compound & symmetry & theory & valence-band separation Ev1 − Ev2 [eV] \\
\hline
monoclinic SrPt₄P₆ & C2/c & r2SCAN meta-GGA & 0.20 \\
monoclinic CaAg₄Cl₆ & Cm & r²SCAN+rVV10 & 0.04 \\
TlSr2ScO5 & Ima2 & r2SCAN meta-GGA & 0.00 \\
monoclinic ZnV₂O₆ & C2/c & r2SCAN meta-GGA & 0.12 \\
hexagonal RbBa(CO₃)F & P6̄m2 & r2SCAN meta-GGA & 1.00 \\
orthorhombic Ba₄TiIr₂O₁₀ & Cmc2₁ & r2SCAN meta-GGA & 0.00 \\
orthorhombic Li₂ZnGeO₄ & Pmn2₁ & r2SCAN meta-GGA & 0.00 \\
rhombohedral Cs₂MgCdBr₆ & R3̄m & r²SCAN+rVV10 & 0.01 \\
orthorhombic CsNaTiO₃ & Cmcm & r2SCAN meta-GGA & 0.04 \\
orthorhombic MgScO(BO₃) & Pmc2₁ & r2SCAN meta-GGA & 0.00 \\
monoclinic Sr₂(CN₂)Cl₂ & C2/m & r2SCAN meta-GGA & 0.00 \\
orthorhombic Mg₂C₃ & Pnnm & r2SCAN meta-GGA & 0.00 \\
orthorhombic CsHoSiS₄ & P2₁2₁2₁ & r²SCAN+rVV10 & 0.00 \\
monoclinic Ba₂YCu₅S₆ & C2/m & r2SCAN meta-GGA & 0.06 \\
monoclinic Cu₂CdSiSe₂S₂ & C2 & r2SCAN meta-GGA & 0.01 \\
AlTa(PO4)2(SO4) & Cc & r2SCAN meta-GGA & 0.16 \\